Relaxed structures from a DFT study of a free-standing 0.88 nm thick (110) film of Os2Al3 (I4/mmm); 4 atomic layers

They can include metastable forms, forms that only their symmetry keeps from distorting, and reference structures, such as a clean host or a free molecule. Many lattices were held, and may come from another functional.

A film (12 Al and 8 Os atoms), relaxed in PBEsol:
20
Lattice="4.3928 0 0 2.1964 7.0801 0 0 0 21.6" pbc="T T F"
Al 2.196 2.785 7.349
Al 4.393 4.295 7.349
Al 2.196 0 7.553
Os 4.393 1.379 7.626
Os 2.196 5.701 7.626
Os 2.196 1.56 9.714
Al 4.393 2.811 9.674
Al 2.196 4.269 9.674
Os 4.393 5.52 9.714
Al 0 0 9.806
Al 2.196 0 11.794
Os 4.393 1.56 11.886
Al 2.196 2.811 11.926
Al 4.393 4.269 11.926
Os 2.196 5.52 11.886
Al 0 0 14.047
Os 2.196 1.379 13.974
Os 4.393 5.701 13.974
Al 4.393 2.785 14.251
Al 2.196 4.295 14.251

A film (12 Al and 8 Os atoms), relaxed in r2SCAN:
20
Lattice="4.3928 0 0 2.1964 7.0801 0 0 0 21.6" pbc="T T F"
Al 2.196 2.802 7.382
Al 4.393 4.278 7.382
Al 2.196 0 7.596
Os 4.393 1.433 7.585
Os 2.196 5.647 7.585
Os 2.196 1.558 9.726
Al 4.393 2.801 9.674
Al 2.196 4.279 9.674
Os 4.393 5.522 9.726
Al 0 0 9.758
Al 2.196 0 11.842
Os 4.393 1.558 11.874
Al 2.196 2.801 11.926
Al 4.393 4.279 11.926
Os 2.196 5.522 11.874
Al 0 0 14.004
Os 2.196 1.433 14.015
Os 4.393 5.647 14.015
Al 4.393 2.802 14.218
Al 2.196 4.278 14.218
